Simulation summary

Within RPBE//r2SCAN+rVV10, the reaction OH* + aniline → NHPh* + H2O (surface group's replacement) on bixbyite In2O3(111) ALD starting surface with 3.4 bridging hydroxyls (OH) per nm² (cell cross-section 1.78 nm² parallel to the surface) (remark: not checked against measurements; a higher saddle may lie on the way; the path ends above the lowest product, and the step's own rise may be far lower; the product isn't quite the equation's) is found to have an overall energy barrier including desorption (largest rise from any state to a later one) of 0.84 eV.

N out-diffusion at the (111) face of ferromagnetic nickel (weakest-bound N_ads of 2 per cell (4.2 atoms nm⁻²), starting 2.15–4.3 Å below the surface and ending in the first 2.15 Å below it, both at minimum-energy sites, coadsorbates staying on the surface) was studied in BEEF-vdW on rescaled rev-vdW-DF2 geometries (remark: not checked against measurements), where its overall activation energy (no ZPE) equals 1.57 eV.

inward diffusion of F at the Si-terminated hexagonal MoSi2(10-11) surface (most weakly bound atom of a 9.8 atoms/nm² F adlayer (7 per cell), the rest remaining adsorbed, from its most stable subsurface site within 2.15 Å of the surface to its most stable site at a depth of 2.15–4.3 Å) was studied in BEEF-vdW on rescaled rev-vdW-DF2 geometries (remark: not checked against measurements; a whole plane shifted sideways, so it may depend on the slab's size), where its overall activation energy (no ZPE) equals 1.13 eV.

The ligand transfer F* + BBr3 → Br* + BFBr2, which hands Br to a top Hf atom (originally bonded to 5 F and 1 O) on a-HfO2 with 6.7 F/nm² (simulation cell with a 1.19 nm² cross-section parallel to the surface) was studied in ωB97M-V//r2SCAN+rVV10 (remark: r2SCAN+rVV10 missed its lab check on barriers; a more strongly bound state lies off this path; no saddle was found; one patch of a glass that a learned potential made; the surface is metastable, as it has a lower form), where its overall barrier including desorption (largest rise from any state to a later one) equals 0.99 eV.

inward diffusion of H at the Ni-terminated δ-Ni2Si(100) surface (axes b < a < c, the most weakly bound atom of an adsorbed layer of 9.6 H atoms/nm² (5 per cell), with the others left on the surface, from its most stable site on the surface to that up to 2.15 Å deep) was studied in RPBE on rescaled rev-vdW-DF2 geometries (remark: not checked against measurements; metastable, as a structure with two adatoms bonded lies lower), where its overall activation energy (no ZPE) equals 1.18 eV.

The reaction O-H* + O-Zr(C5H5)(NMe2)2* → (O)2Zr(C5H5)(NMe2)* + HNMe2 (later ligand exchange; following O-H* + ZrCp(NMe2)3 → O-Zr(C5H5)(NMe2)2* + HNMe2; the grafted Zr is bonded to one O and one OH of the surface) on hexagonal La2O3(0001) hydroxylated to 10.0 OH/nm² (cell cross-section 1.20 nm² parallel to the surface) was studied in HSE06-D3(BJ)//r2SCAN+rVV10 (remark: r2SCAN+rVV10 missed its lab check on barriers; may be largely strain; other bonds change too; the path ends above the lowest product, and the step's own rise may be far lower), where its overall energy barrier including desorption (largest rise from any state to a later one) equals 0.65 eV.

Within RPBE//r2SCAN+rVV10, the etch step *TiBr2 + *Br → TiBr3(g) (the Ti is an adatom, and takes Br from the terrace) on Ti(0001) with 3.4 Br per nm² on its terrace (1.19 nm² cell) (remark: not checked against measurements; a higher saddle may lie on the way; its electronic state is in doubt; r2SCAN+rVV10's magnetism here may be an artefact; the open-shell product is less sure) is found to have an overall barrier including desorption (largest rise from any state to a later one) of 3.47 eV.

Within r2SCAN+rVV10, the etch step *OH + *OH → *O + H2O(g) (H2O forming from OH and a neighbouring OH; once the site has reacted with 2 HBr) on adsorbate-free NiO(100) (simulation cell with a 1.38 nm² cross-section parallel to the surface) (remark: not checked against measurements; a higher saddle may lie on the way; includes a rearrangement after desorption; no Hubbard U; the initial surface may have a lower form) is found to have an overall barrier including desorption (largest rise from any state to a later one) of 1.62 eV.